r²SCAN+rVV10 gives TiV2Se4S2 in P3m1 an electric field gradient (EFG) V_zz at titanium nuclei of -5.34 ×10²¹ V/m², a Ti-site field-gradient asymmetry parameter of 0.00, an abs(C_Q) for Ti of 31.9 MHz and a highest nuclear quadrupole resonance frequency of titanium of 6.83 MHz.
DFT-r2SCAN gives LaCuZn4 in P-6m2 an electric field gradient (EFG) V_zz at lanthanum nuclei of 0.78 ×10²¹ V/m², a La-site field-gradient asymmetry parameter of 0.00, an abs(C_Q) for La of 3.91 MHz, a highest nuclear quadrupole resonance frequency of lanthanum of 0.837 MHz, an electric field gradient (EFG) V_zz at copper nuclei of -2.76 ×10²¹ V/m² and a Cu-site field-gradient asymmetry parameter of 0.00.
r²SCAN+rVV10 gives SrLa4Se5 in C2/m an electric field gradient (EFG) V_zz at strontium nuclei of 0.29 ×10²¹ V/m², a Sr-site field-gradient asymmetry parameter of 0.98, an abs(C_Q) for Sr of 2.16 MHz and a highest nuclear quadrupole resonance frequency of strontium of 0.330 MHz.
r²SCAN+rVV10 predicts that Ba6N3Br2Cl in C2/m has an electric field gradient (EFG) V_zz at bromine nuclei of 3.98 ×10²¹ V/m², a Br-site field-gradient asymmetry parameter of 0.04, an abs(C_Q) for Br of 29.7 MHz, a highest nuclear quadrupole resonance frequency of bromine of 14.8 MHz, an electric field gradient (EFG) V_zz at chlorine nuclei of 1.98 ×10²¹ V/m² and a Cl-site field-gradient asymmetry parameter of 0.07.
DFT-r2SCAN predicts that Ti2Au3Zn in P-3m1 has an electric field gradient (EFG) V_zz at zinc nuclei of 0.59 ×10²¹ V/m², a Zn-site field-gradient asymmetry parameter of 0.00, an abs(C_Q) for Zn of 1.74 MHz and a highest nuclear quadrupole resonance frequency of zinc of 0.522 MHz.
DFT-r2SCAN gives V8AlGe2 in C2/m an electric field gradient (EFG) V_zz at aluminum nuclei of 2.00 ×10²¹ V/m², an Al-site field-gradient asymmetry parameter of 0.10, an abs(C_Q) for Al of 7.10 MHz, a highest nuclear quadrupole resonance frequency of aluminum of 2.12 MHz, an electric field gradient (EFG) V_zz at germanium nuclei of -3.74 ×10²¹ V/m² and a Ge-site field-gradient asymmetry parameter of 0.84.
r²SCAN+U predicts that BaNi2F6 in P-31m has an electric field gradient (EFG) V_zz at barium nuclei of -9.69 ×10²¹ V/m², a Ba-site field-gradient asymmetry parameter of 0.00, an abs(C_Q) for Ba of 55.3 MHz, a highest nuclear quadrupole resonance frequency of barium of 27.7 MHz, an electric field gradient (EFG) V_zz at nickel nuclei of 0.46 ×10²¹ V/m² and a Ni-site field-gradient asymmetry parameter of 0.00.
DFT-r2SCAN predicts that Zr5Ru in C2/m has an electric field gradient (EFG) V_zz at ruthenium nuclei of -6.04 ×10²¹ V/m², a Ru-site field-gradient asymmetry parameter of 0.63, an abs(C_Q) for Ru of 67.2 MHz and a highest nuclear quadrupole resonance frequency of ruthenium of 18.9 MHz.
r²SCAN+rVV10 gives C17H16ClCuN3O2 in P2_1 an electric field gradient (EFG) V_zz at copper nuclei of -8.42 ×10²¹ V/m², a Cu-site field-gradient asymmetry parameter of 0.10, an abs(C_Q) for Cu of 44.8 MHz, a highest nuclear quadrupole resonance frequency of copper of 22.4 MHz, an electric field gradient (EFG) V_zz at chlorine nuclei of 12.3 ×10²¹ V/m² and a Cl-site field-gradient asymmetry parameter of 0.10.
DFT-r2SCAN predicts that ordered Sn0.5Si0.5PO4 in C2/m has an electric field gradient (EFG) V_zz at tin nuclei of -7.36 ×10²¹ V/m², a Sn-site field-gradient asymmetry parameter of 0.28, an electric field gradient (EFG) V_zz at silicon nuclei of -1.88 ×10²¹ V/m², a Si-site field-gradient asymmetry parameter of 0.32, an electric field gradient (EFG) V_zz at phosphorus nuclei of -2.77 ×10²¹ V/m² and a P-site field-gradient asymmetry parameter of 0.02.
DFT-r2SCAN predicts that Fe3Rh in P4/mmm has an electric field gradient (EFG) V_zz at rhodium nuclei of 0.32 ×10²¹ V/m² and a Rh-site field-gradient asymmetry parameter of 0.00.
r²SCAN+U gives PbCrPuO6 in P-31c an electric field gradient (EFG) V_zz at oxygen nuclei of -4.80 ×10²¹ V/m², an O-site field-gradient asymmetry parameter of 0.61, an abs(C_Q) for O of 2.97 MHz and a highest nuclear quadrupole resonance frequency of oxygen of 0.838 MHz.